Computed values

Mo5RuAl2 (space group P-4m2), neutral C interstitial, 32-atom cell, from the pure elements; GGA-PBEsol (remark: doubtful: a label or description may not fit the structure that was computed); formation energy 2.64 eV
As4 Ga7 P3 (space group R3m), neutral V_As (site 2 of 4), relative to the pure elements, supercell of 42 atoms; PET-OMat-S (machine-learned potential); formation energy 2.84 eV
Bi2 La1 Sn1 (space group P4/mmm), neutral Bi_i, relative to the pure elements, supercell of 32 atoms; PET-OMAD-S (machine-learned potential); formation energy 2.12 eV
Al1 Ga1 Mg6 (space group P4/mmm), neutral V_Al, relative to the pure elements, supercell of 64 atoms; LDA (remark: doubtful: it includes the strain energy of another functional's geometry); formation energy 1.00 eV
As1 C1 Nb1 Ti1 (space group P63mc), neutral As_i, relative to the pure elements, supercell of 32 atoms; LDA (remark: doubtful: it includes the strain energy of another functional's geometry); formation energy 5.05 eV
Cu1 Sc3 Si2 Zn3 (space group P31m), neutral Sc_Zn, relative to the pure elements, supercell of 27 atoms; GGA-PBEsol; formation energy 0.93 eV
Al3 Cu3 Pt1 (space group R3m), neutral Pt_Al (next to 6 Al and 6 Cu), relative to the pure elements, supercell of 28 atoms; PET-OMat-S (machine-learned potential); formation energy -1.17 eV
Cs2PdCuCl6 (space group I4/mmm), neutral Cl vacancy (next to 1 Cu and 1 Pd), 30-atom cell, from the pure elements; HSE (remark: doubtful: it includes the strain energy of another functional's geometry); formation energy 0.81 eV
Al3 La2 Si1 Zn4 (space group P-4m2), neutral V_Si, relative to the pure elements, supercell of 40 atoms; r2SCAN+D3(BJ); formation energy 1.21 eV
Ba2CuZnO4 (space group P4/mmm), neutral H interstitial, 32-atom cell, from the pure elements; SevenNet-l3i5 (machine-learned potential); formation energy 0.71 eV
Ca1 Cu1 F6 (space group R-3), neutral H_i, relative to the pure elements, supercell of 32 atoms; r²SCAN; formation energy -2.90 eV
Ge6 S3 Sn1 Te4 (space group Cm), neutral V_Ge (3-fold site), relative to the pure elements, supercell of 28 atoms; TM (remark: doubtful: it includes the strain energy of another functional's geometry); formation energy 0.45 eV
Bi1 Br6 In1 Tl2 (space group R3), neutral H_i, relative to the pure elements, supercell of 30 atoms; WC (remark: doubtful: it includes the strain energy of another functional's geometry); formation energy 1.32 eV
Ge1 V6 W1 (space group Amm2), neutral Vac_V (site 1 of 4), relative to the pure elements, supercell of 32 atoms; PET-MAD-S 1.6 (machine-learned potential); formation energy 2.82 eV
Pd6 Sb4 Sr1 (space group P-6m2), neutral V_Pd (11-fold site), relative to the pure elements, supercell of 33 atoms; HSE (remark: doubtful: it includes the strain energy of another functional's geometry); formation energy 1.44 eV
F7 Fr1 Tl2 (space group Cmmm), neutral V_F (2-fold site), relative to the pure elements, supercell of 30 atoms; HSE (remark: doubtful: it includes the strain energy of another functional's geometry); formation energy 3.13 eV